Simulation summary

At the DFT-r2SCAN level, CdTe (F-43m) (in tension along [210], other stresses relaxed) shows a stiffness of the softest long-wavelength acoustic mode at a tensile strain of 20% of 1.6 GPa.

According to PBEsol at r2SCAN's lattice, the complex formed by a substitutional Mg impurity at the Si site and a substitutional Ti impurity at the Si site in 4H-silicon carbide (4H host, C1-symmetric defect of net charge -1) has an average Mg–C bond length over 4 bonds to the defect Mg of 2.090 Å.

At the ωB97M-V//ωB97X-D3(BJ) level, gaseous WCl5(NMe3) (name: pentachloro(trimethylamine)tungsten) (remark: not checked against measurements) shows an electron affinity at the fixed neutral geometry of 3.08 eV and an AEA of 3.42 eV.

According to rev-vdW-DF2, Al(acac)(ads) → Al(ads) + acac(ads) on RuAl(110) with mixed Al/Ru termination (acac: acetylacetonate) (remark: this method puts whole depositions too far uphill) has a reaction energy with each species adsorbed separately of 0.43 eV.

At the RPBE on r2SCAN+rVV10 geometries level, a RuAl(110)/Pca2_1-Hf<sub>0.5</sub>Zr<sub>0.5</sub>O<sub>2</sub>(001)/RuAl(110) heterostructure under short-circuit boundary conditions (film thickness 8 cation planes, chemically ordered alloy, CsCl-structured RuAl strained in-plane to match the film, atomically sharp interfaces, single-domain state, P measured from cubic fluorite) (remark: the same calculation in r2SCAN+rVV10 missed its lab check; includes any change in the interface's bonding) shows an electron barrier change ΔΦ<sub>n</sub> upon polarization switching (away from the electrode minus toward it) of -0.06 eV.

According to RPBE//r2SCAN+rVV10, the reaction Pb* + 2 F* + SiBr4(g) → Pb vacancy + PbFBr(g) + SiFBr3(g) at a top Pb atom (originally bonded to 7 F) on β-phase PbF<sub>2</sub>(111) (surface unit cell of 1.35 nm²) (remark: r2SCAN+rVV10 missed its lab check on which materials etch; may include a rearrangement of the surface; the vacancy's form may be peculiar to r2SCAN+rVV10) has a ΔE<sub>rxn</sub> per atom removed (overall reaction) of 1.93 eV.

At the HSE06-D3(BJ)//r2SCAN+rVV10 level, the reaction O-H* + O-Sb(NMe2)2* → (O)2Sb(NMe2)* + HNMe2 (later ligand exchange; following O-H* + Sb(NMe2)3 → O-Sb(NMe2)2* + HNMe2; the grafted Sb is bonded to one O of the surface) on amorphous SiO<sub>2</sub> with 4.1×10¹⁴ OH/cm² (surface cell area 1.45 nm²) (remark: not checked against measurements; one patch of a glass that a learned potential made) shows an E<sub>rxn</sub> to the isolated products, best site sampled of 0.45 eV.

At the DFT-HSE06 level, an H interstitial near where Al<sub>2</sub>SiO<sub>5</sub> meets the (0001) face of GaN (depth 2.8 Å in amorphous Al<sub>2</sub>SiO<sub>5</sub> from interface 2 (N-polar (000-1) GaN/a-Al<sub>2</sub>SiO<sub>5</sub>), q = +1: bonded to 1 O, q = -1: bonded to 1 Al) (remark: one site in one model; one charge is only metastable; its depth differs with its charge; this method missed its lab check) shows an E<sub>t</sub> − E<sub>v</sub> (+1/-1), a-Al<sub>2</sub>SiO<sub>5</sub> of 4.47 eV and a trap depth below the conduction band of amorphous Al<sub>2</sub>SiO<sub>5</sub>, +1/-1 transition of 1.25 eV.

At the RPBE//rev-vdW-DF2 level, H2 adsorbed on Rh(211) precovered with 5.6 Cl per nm² (1.07 nm² cell) (remark: the same calculation in rev-vdW-DF2 missed its lab check on clean surfaces) shows a ΔE<sub>ads</sub> (negative for stable adsorption) of -0.01 eV.

At the DD-PBE0 on HSE06 geometries level, the complex formed by antisite N on the B sublattice and the H interstitial in h-boron nitride (at the measured lattice, charge 0, spin 1/2, about Cs symmetry, nucleus: N with 1 H at 1.00 Å and 2 B at 1.42 Å, 2.41 Å from the atom with the most spin) (remark: the sign means little, as η is near 1) shows a ¹⁴N nuclear quadrupole coupling constant of 1.81 MHz.

According to r2SCAN ΔSCF, a Zn atom (neighbours O at 1.91, 2.01, 2.10 and 2.11 Å; nearest metal Ga at 3.14 Å) in gallium zinc oxide (amorphous, 1 Ga per 1 Zn) (defect-free quenched configuration #6) (remark: not checked against measurements; a learned potential made the glass) has a ΔBE(Zn 2p) relative to the Zn mean in the defect-free film of 0.31 eV.

According to TASK on r2SCAN geometries, magnesium-doped InAlP<sub>2</sub> (P-4m2) containing 6.8×10²⁰ cm⁻³ of substitutional Mg_Al (6.25% of that sublattice) (ordered alloy, periodically repeated neutral dopants, lattice constants fixed at the undoped r2SCAN values, no SOC) (remark: the same calculation in HSE06 missed its lab check) has a rigid-band m*<sub>opt</sub> of the dopant-free host at matched hole concentration of 0.646 m0 and a ħω_p (unscreened, undoped host in the RBA, equal hole density) of 1.21 eV.

At the DFT-r2SCAN level, Ta_Ti-doped cubic SrTiO<sub>3</sub> (Pm-3m) at 3.7% Ti-site occupancy (6.2×10^20 cm^-3) (neutral dopants in a periodic supercell, undoped r2SCAN lattice parameters) (remark: not checked against measurements; forms that distort the whole host were lower) shows a shift of the Fermi level relative to the conduction band edge due to spin-orbit coupling (rigid-band undoped host, same electron count) of 0.009 eV.

At the PBEsol on HSE06 geometries level, Al on Hf's site next to In on Hf's site in monoclinic HfO2 (P21/c) (charge -1, spin 1/2, about C1 symmetry, nucleus: Hf with 7 O at 2.04 to 2.25 Å, 6.69 Å from the atom with the most spin) (remark: this charge is never the stable one; the isotropic part lacks core polarization) shows an isotropic component of the ¹⁷⁷Hf hyperfine tensor of 1.99 MHz and an axial part (A∥ − A<sub>iso</sub>)/2 of the ¹⁷⁷Hf hyperfine tensor of 0.34 MHz.

According to PBEsol ΔSCF on r2SCAN+rVV10 geometries, a C atom (bonded to 3 H and C) of intact adsorbed acetic acid on bare diamond(100), with symmetric dimers (2×1) (coverage 0.99 per nm²) (remark: not checked against measurements; a lower magnetic state wasn't used; at best metastable, as a reacted form is lower) has a C 1s XPS chemical shift referenced to the C atom bonded to C and 3 H in the free AcOH molecule of -1.81 eV.

According to rev-vdW-DF2, Pb substitutional at the Ga site of freestanding single-layer GaSe (remark: a lower bound, as the guest's own compounds aren't counted; not checked against measurements) has a neutral defect formation energy (Ga-rich, Pb from fcc Pb) of 1.71 eV and a neutral defect formation energy (Se-rich, Pb from fcc Pb) of 0.65 eV.

At the DFT-HSE06 level, phosphorus on the indium site near the Al<sub>2</sub>O<sub>3</sub>/InP(001) interface (In-terminated InP) (3.0 Å into the InP from interface 1, the upper cation-terminated (001) face of InP against Al2O3, at a site bonded to 4 P, Fermi level at the VBM of InP, against black P and tetragonal In) (remark: one site in one model; includes a wider rearrangement of the stack; a hybrid's energy for a metal is a doubtful reference; not checked against measurements) shows a formation energy, charge state +2 of 0.92 eV.

According to HISS, near-interface N vacancy in Si<sub>2</sub>N<sub>2</sub>O/Si(001) (site in the amorphous Si<sub>2</sub>N<sub>2</sub>O film, 2.4 Å off interface 1, CN = 3 (Si)) (remark: one site in one model; the defect moves or rebonds away from this site; the same calculation in HSE06 missed its lab check) has an effective correlation energy U for defect charge q = 0 of -0.83 eV.

At the PBE0-D3(BJ)/SMD//B3LYP-D4 with no outer waters level, the aqueous conversion of [Sc(NO3)(OH)(H2O)4]⁺ (distorted pentagonal bipyramidal, singlet, ligand bound by 2 O) to [Sc(NO3)(OH)(H2O)3]⁺ (octahedral, singlet, ligand bound by 2 O) (balanced by liquid water; ligand, in any protonation state: nitrate) (remark: not checked against measurements) shows a standard Gibbs energy change (ΔG°, 25 °C) of 15.5 kJ mol⁻¹.

According to r2SCAN+rVV10//rev-vdW-DF2, the reaction Sc(CH3NCH2)* → Sc* + CH3NCH2* on Sc/Si-terminated ScSi(010) (axes c < a < b) (remark: the same calculation in rev-vdW-DF2 missed its lab check) has a forward activation barrier from the adsorbed reactant of 2.03 eV.

According to ωB97M-V/C-PCM//B3LYP-D4, aqueous-phase Si-N cleavage by HF + AcOH in Si(NH<sub>2</sub>)<sub>2</sub>(OH)-NHSiH<sub>3</sub> (SiN cluster model) (3 additional explicit water molecules, 1 M preassociated etchant, associative pathway) (remark: this method missed its lab check; in ωB97M-V/SMD it lies below a neighboring minimum, so is no barrier from that side) has a ΔG‡(TS2, H transfer) measured from the separated reactants at 25 °C of -45.1 kJ mol⁻¹ and a ΔG(TS4) vs. separated reactants (H transfer, 25 °C) of -58.3 kJ mol⁻¹.

According to TASK on r2SCAN geometries, Ge:Be (Fd-3m, [Be] = 3.4×10²⁰ cm⁻³, 0.781% of Ge sites) (periodic arrangement of neutral dopant atoms, undoped bulk r2SCAN cell dimensions, without spin-orbit coupling, E<sub>CBM</sub> evaluated at L) (remark: the same calculation in HSE06 missed its lab check; the band edge that is followed isn't the host's outermost in this method) has a calculated host band gap change from the same number of free holes alone (jellium countercharge, no dopant atoms) of 0.008 eV.

According to r2SCAN-D4/SMD//B3LYP-D4, Al–O bond cleavage in AlF<sub>2</sub>(H<sub>2</sub>O)-OAl(OH)<sub>2</sub>(H<sub>2</sub>O) (a cluster model of Al<sub>2</sub>O<sub>3</sub>) by H<sub>2</sub>O<sub>2</sub> in aqueous solution with the reagent's O–O bond left intact (pathway with the entering group first bound to the metal, at 1 M etchant with 3 more explicit waters) (remark: this method missed its lab check; the metal has fewer neighbors than in many solids, so may react far more easily than its film; the metal may hold too few waters; ωB97M-V's barriers on metals are below measured ones; forms with a further bridge, which can be much lower, were left out) has a largest free energy barrier at 25 °C measured from the reactants or any preceding minimum of 55.6 kJ mol⁻¹ and a log10 k (Eyring, per bond, k in s⁻¹, 25 °C, 1 M etchant) of 3.1.

At the DFT-HSE06 level, a regular Si atom (as a self-trapping site) near the interface of SiO2 on Si(001) (model 2) (site in the amorphous SiO<sub>2</sub> film, 4.9 Å off interface 2, CN = 4 (O)) (remark: one site in one model) shows a total spin magnetic moment (q = 0) of 0.00 μ_B.

At the rev-vdW-DF2 level, the reaction CH3CH2OH* → CH3CHOH* + H* on Mo(110) precovered with 2.3 acac per nm² (1.75 nm² cell, acac: acetylacetonate) (remark: this method missed its lab check on clean surfaces' barriers; the layer has a lower arrangement that the search missed) shows a forward activation barrier from the adsorbed reactant of 1.06 eV and a reverse barrier referenced to the products adsorbed separately of 1.07 eV.

At the HSE06 on r2SCAN geometries level, an O atom (bonded to 3 Ga; 2.86 Å from the defect) at an O vacancy (charge +2; the missing O was bonded to 2 Ga; nearest metals Ga at 2.2 Å, Ga at 2.7 Å, Ga at 2.9 Å, In at 3.4 Å and In at 3.5 Å) in indium gallium oxide (amorphous, 1 In per 2 Ga) (remark: such values missed their lab check; a learned potential made the glass) shows a ¹⁷O NMR quadrupolar coupling parameter C_Q of 6.51 MHz.

According to transition-state theory on rev-vdW-DF2//r2SCAN+rVV10, the etch step (*Ge)2(*GeH)GeCl + H2O(g) → (*Ge)2GeCl(OH) + *GeH2 (H2O breaking the Ge-Ge dimer bond) on Ge(100)-(2×1), with one H on each dimer atom (1.28 nm² cell) (remark: r2SCAN+rVV10 missed its lab check on barriers) has a decadic logarithm of the barrier-crossing frequency per vacant site in s⁻¹ from the gas at 1 Torr and 25 °C of -12.2, a decadic logarithm of the barrier-crossing frequency per vacant site in s⁻¹ from the gas at 1 Torr and 250 °C of -5.8, a decadic logarithm of the barrier-crossing frequency per vacant site in s⁻¹ from the gas at 1 Torr and 600 °C of -2.3, a log base 10 of the per-second reaction rate constant of the adsorbed species at 25 °C of -7.1, a log base 10 of the per-second reaction rate constant of the adsorbed species at 250 °C of 0.9 and a log base 10 of the per-second reaction rate constant of the adsorbed species at 600 °C of 5.1.

At the binary-encounter-Bethe (BEB) theory on G0W0 levels//ωB97X-D3(BJ) level, gaseous SeMePh (name: methyl(phenyl)selenium) (remark: not checked against measurements) shows a total electron-impact ionization cross section Q<sub>ion</sub>(50 eV) of 21.2 Å², a total electron-impact ionization cross section Q<sub>ion</sub>(70 eV) of 21.9 Å², a total electron-impact ionization cross section Q<sub>ion</sub>(100 eV) of 20.9 Å², a total electron-impact ionization cross section Q<sub>ion</sub>(200 eV) of 16.1 Å², a total electron-impact ionization cross section Q<sub>ion</sub>(500 eV) of 9.27 Å² and a total electron-impact ionization cross section Q<sub>ion</sub>(1000 eV) of 5.57 Å².

At the HSE06 at r2SCAN's lattice level, the complex formed by a substitutional N impurity at the As site and a Ga vacancy in ZB gallium(III) arsenide (charge state -1, C_3v symmetry) (remark: the ground state's spin is unsure; the cell may be too small) shows an average N–Ga bond length (3 bonds of the defect N, 64-site supercell, single k-point) of 1.922 Å.

At the HSE06-D3(BJ)//r2SCAN+rVV10 with a ωB97M-V cluster correction level, the reaction Si-H* + Ni(acac)2 → Si-Ni(acac)* + Hacac (ligand exchange on a hydrogen-ended surface) on H-passivated Si(100)-(2×1), each dimer atom bonded to one H (surface cell area 1.18 nm²) (remark: not checked against measurements; a structure isn't fully relaxed; crowded by its periodic images; its electronic state is in doubt) shows a transition state energy with respect to the isolated reactants of 0.82 eV.

According to r2SCAN+rVV10, rock-salt BaO with 2 Mg for Ba in 16 formula units (one quasi-random cell, stress-free, space group Cm) (remark: not checked against measurements) has an effective number of nearest neighbors around Ba of 5.7, a Δr<sub>max</sub>(Ba) from the ideal site of 0.29 Å and a Δr<sub>max</sub>(O) from the ideal site of 0.38 Å.

At the DFT-HSE06 level, a substitutional Cd impurity at the In site in ordered In<sub>0.25</sub>Al<sub>0.75</sub>P (P-43m) (ordered phase of the alloy) (remark: this charge state isn't settled) shows a closest cadmium–phosphorus distance, charge state +1 of 2.50 Å and a displacement of Cd from the lattice site in charge state +1 of 0.08 Å.